Calculated properties

Within HSE06 on r2SCAN geometries, an In atom (bonded to 5 O; to 6 O without the defect; 3.99 Å from the defect) at an O vacancy holding one H (charge +1; as H on metal; the missing O was bonded to 1 In and 2 Ga; nearest metals Ga at 1.7 Å, In at 2.2 Å, Ga at 2.4 Å, Ga at 2.7 Å and Ga at 3.5 Å) in amorphous InGaO_x (In/Ga = 3/1) (remark: such values missed their lab check, which had only other elements; a learned potential made the glass) is found to have a quadrupole coupling C_Q of ¹¹⁵In of 213 MHz. the gas-phase dissociative ionization e⁻ + InHMe → InMe + H⁺ + 2 e⁻ was studied in ωB97M-V//ωB97X-D3(BJ) (remark: not checked against measurements), where its thermochemical threshold energy at 0 K equals 14.86 eV. Within HSE06, a pair made of the Al vacancy and a H interstitial defect in wurtzite aluminum nitride (#186) (most favourable atomic arrangement for each defect charge) (remark: not checked against measurements) is found to have a lowest principal value of the elastic dipole (positive if it expands the crystal) (charge -2, Fermi level at the valence band top) of -7.1 eV, a middle principal value of the elastic dipole (positive if it expands the crystal) (charge -2, Fermi level at the valence band top) of 13.4 eV and a highest principal value of the elastic dipole (positive if it expands the crystal) (charge -2, Fermi level at the valence band top) of 14.7 eV. a subsurface F interstitial in IrAl(110) (Al/Ir termination) (2.0 F atoms/nm², lowest-energy site within 2.15 Å below the surface) was studied in r2SCAN+rVV10 on rescaled rev-vdW-DF2 geometries (remark: the same calculation in rev-vdW-DF2 missed its lab check on pure metals; a whole plane shifted sideways, so it may depend on the slab's size; reference state: has an imaginary mode, so a lower structure may lie near), where its energy relative to F on the surface equals 4.86 eV. A Zn atom (bonded to 4 O; to 5 O without the defect; 2.11 Å from the defect) at an O vacancy (charge 0; the missing O was bonded to 3 In and 1 Zn; nearest metals In at 1.8 Å, In at 2.0 Å, Zn at 2.1 Å, In at 2.6 Å and Ga at 3.3 Å) in amorphous In-Ga-Zn oxide (In:Ga:Zn = 2:1:1) was studied in r²SCAN (remark: such values missed their lab check; a learned potential made the glass), where its quadrupole coupling C_Q of ⁶⁷Zn equals 14.8 MHz and its field-gradient asymmetry η equals 0.51. An O atom (bonded to 4 In; 3.35 Å from the defect) (the lower in coupling of 2 such) at an O vacancy holding one H (charge -1; as H on metal; the missing O was bonded to 3 In; nearest metals In at 1.9 Å, In at 2.0 Å, In at 2.4 Å, In at 2.7 Å and Zn at 4.0 Å) in amorphous In-Zn oxide (In:Zn = 5:1) was studied in r²SCAN (remark: such values missed their lab check; a learned potential made the glass; the structure isn't a minimum in HSE06; it may ionize in a larger cell; metals trap two of the electrons, and in HSE06 such forms are almost never as stable as charge +1), where its quadrupole coupling C_Q of ¹⁷O equals 1.31 MHz and its field-gradient asymmetry η equals 0.45. the Σ79 (11 1 6)[11-2] symmetric tilt grain boundary in bcc Ta was studied in RPBE (remark: the same calculation in r2SCAN missed its lab check), where its grain boundary energy equals 1.485 J/m². The etch step (*Si)SiHCl2 → *SiH + SiCl2(g) (SiCl2 leaving) on (111)-oriented silicon in which every top surface atom carries one H atom (lateral cell size: 1.15 nm²) was studied in r2SCAN+rVV10, where its length of the new Si-H bond in the product equals 1.50 Å.